Simulation summary

r²SCAN run on orthorhombic RbKS3 (1 0 0) [Cmc21], thickness t = 14.7 Å finished: computed energy gap = 1.68 eV
MACE-MPA-0 (machine-learned potential) run on Ga3AsSb2 [P3m1], (11-20) surface, 8.5 Å film finished: surface energy γ = 0.42 J m-2